DFT results

Calculations on conduction electrons in villiaumite (NaF) with r2SCAN + spin-orbit coupling yield a Seebeck coefficient at 300 K (doping 1e+18 per cm³) of -421 μV/K, a Seebeck coefficient at 300 K (doping 1e+19 per cm³) of -229 μV/K and a Seebeck coefficient at 300 K (doping 1e+20 per cm³) of -77 μV/K.
With HSE06 + spin-orbit coupling, we obtain for positive charge carriers (holes) in Cu2MgSiTe4 (space group I-42m, no. 121) a Seebeck coefficient at 300 K (doping 1e+18 per cm³) of 448 μV/K, a Seebeck coefficient at 300 K (doping 1e+19 per cm³) of 256 μV/K, a Seebeck coefficient at 300 K (doping 1e+20 per cm³) of 98 μV/K and a Seebeck coefficient at 300 K (doping 1e+21 per cm³) of 33 μV/K.
With r2SCAN + spin-orbit coupling, we obtain for conduction electrons in Cu3NbSe3S (space group R3m, no. 160) a Seebeck coefficient at 300 K (doping 1e+18 per cm³) of -612 μV/K, a Seebeck coefficient at 300 K (doping 1e+19 per cm³) of -415 μV/K, a Seebeck coefficient at 300 K (doping 1e+20 per cm³) of -223 μV/K and a Seebeck coefficient at 300 K (doping 1e+21 per cm³) of -74 μV/K.
With r2SCAN + spin-orbit coupling, we obtain for electrons in Pd3Bi2S2 (space group C2/m) (remark: The undoped crystal's own electrons and holes change the coefficient by 10 μV/K or more up to 10²¹ per cm³ at 300 K, up to 10²¹ at 600 K and up to 10²¹ at 900 K, and the second set's often at heavier doping and lower temperature too. Those values hang on the overlap, and on giving electrons and holes the same relaxation time. r2SCAN can close a real gap. HSE06 gives these bands no gap) a Seebeck coefficient at 300 K (doping 1e+18 per cm³) of -6 μV/K, a Seebeck coefficient at 300 K (doping 1e+19 per cm³) of -6 μV/K, a Seebeck coefficient at 300 K (doping 1e+20 per cm³) of -6 μV/K and a Seebeck coefficient at 300 K (doping 1e+21 per cm³) of -2 μV/K.
Calculations on electrons in KYW2O8 (space group C2/c) with r2SCAN + spin-orbit coupling yield a Seebeck coefficient at 300 K (doping 1e+18 per cm³) of -721 μV/K, a Seebeck coefficient at 300 K (doping 1e+19 per cm³) of -523 μV/K, a Seebeck coefficient at 300 K (doping 1e+20 per cm³) of -325 μV/K and a Seebeck coefficient at 300 K (doping 1e+21 per cm³) of -131 μV/K.
Calculations on positive charge carriers (holes) in CdCN3H6I3 (space group Cc, no. 9) with HSE06 + spin-orbit coupling yield a Seebeck coefficient at 300 K (doping 1e+18 per cm³) of 572 μV/K, a Seebeck coefficient at 300 K (doping 1e+19 per cm³) of 377 μV/K, a Seebeck coefficient at 300 K (doping 1e+20 per cm³) of 204 μV/K and a Seebeck coefficient at 300 K (doping 1e+21 per cm³) of 74 μV/K.
Calculations on positive charge carriers (holes) in Sr6TeSe2S3 (space group C2/m, no. 12) with r2SCAN + spin-orbit coupling yield a Seebeck coefficient at 300 K (doping 1e+18 per cm³) of 460 μV/K, a Seebeck coefficient at 300 K (doping 1e+19 per cm³) of 269 μV/K, a Seebeck coefficient at 300 K (doping 1e+20 per cm³) of 113 μV/K and a Seebeck coefficient at 300 K (doping 1e+21 per cm³) of 26 μV/K.
With r2SCAN + spin-orbit coupling, we obtain for positive charge carriers (holes) in LaInSe2 (space group Amm2, no. 38) (remark: The undoped crystal's own electrons and holes change the coefficient by 10 μV/K or more up to 10¹⁸ per cm³ at 300 K, up to 10¹⁹ at 600 K and up to 10²⁰ at 900 K, and the second set's often at heavier doping and lower temperature too. Those values hang on the gap, and on giving electrons and holes the same relaxation time. r2SCAN usually makes a gap too narrow. HSE06 gives these bands a gap of 0.32 eV) a Seebeck coefficient at 300 K (doping 1e+18 per cm³) of 305 μV/K, a Seebeck coefficient at 300 K (doping 1e+19 per cm³) of 205 μV/K and a Seebeck coefficient at 300 K (doping 1e+20 per cm³) of 71 μV/K.
With HSE06 + spin-orbit coupling, we obtain for positive charge carriers (holes) in 1T-TiS2 a Seebeck coefficient at 300 K (doping 1e+18 per cm³) of 417 μV/K, a Seebeck coefficient at 300 K (doping 1e+19 per cm³) of 232 μV/K, a Seebeck coefficient at 300 K (doping 1e+20 per cm³) of 106 μV/K and a Seebeck coefficient at 300 K (doping 1e+21 per cm³) of 42 μV/K.
Calculations on conduction electrons in RbCu2Br3 (space group Cmcm, no. 63) with HSE06 + spin-orbit coupling yield a Seebeck coefficient at 300 K (doping 1e+18 per cm³) of -346 μV/K, a Seebeck coefficient at 300 K (doping 1e+19 per cm³) of -163 μV/K and a Seebeck coefficient at 300 K (doping 1e+20 per cm³) of -45 μV/K.
With HSE06 + spin-orbit coupling, we obtain for holes in La2S3 (space group Pnma) a Seebeck coefficient at 300 K (doping 1e+18 per cm³) of 530 μV/K, a Seebeck coefficient at 300 K (doping 1e+19 per cm³) of 340 μV/K, a Seebeck coefficient at 300 K (doping 1e+20 per cm³) of 189 μV/K and a Seebeck coefficient at 300 K (doping 1e+21 per cm³) of 76 μV/K.
With r2SCAN + spin-orbit coupling, we obtain for electrons in Cd3Zn2TeSe4 (space group Imm2) a Seebeck coefficient at 300 K (doping 1e+18 per cm³) of -209 μV/K and a Seebeck coefficient at 300 K (doping 1e+19 per cm³) of -70 μV/K.